Computed values

Within r2SCAN + Landauer transport, the fcc-Al(111)/melt-quenched-TiN/fcc-Al(111) stack with a barrier of about 10 Å (lowest-E of 3 small samples, bottom → top, close-packed rows ∥, leads aligned) (remark: this method missed its lab check on sharp joins of pure metals; a learned potential made the glass; the film has reacted with the leads) is found to have a RA product of 3.80 fΩ m², an average reflection probability R of 84.2 % and an area-normalised Landauer conductance, G/A of 0.2213 ×10¹⁵ S/m². Within B2GP-PLYP-D3(BJ)//ωB97X-D3(BJ), the gas-phase electron-impact dissociative ionization e + Ru(CO)4(OH2) → Ru(CO)4⁺ + H2O + 2e (remark: not checked against measurements) is found to have a thermodynamic threshold energy at 0 K of 8.05 eV. cyclo[CH2CH2CH2CH2CHCH] adsorbed on Ru(10-15) was studied in optB88-vdW//rev-vdW-DF2 (remark: the same calculation in rev-vdW-DF2 missed its lab check), where its adsorption energy ΔE_ads (exothermic negative) equals -1.86 eV and its formation energy relative to CH4(g) and H2(g) equals 3.35 eV. Within B2GP-PLYP-D3(BJ)//ωB97X-D3(BJ), dissociative ionization of gaseous CCl2I into CClI + Cl⁺ + 2 e⁻ by electron impact (remark: not checked against measurements) is found to have a thermodynamic threshold energy at 0 K of 15.92 eV.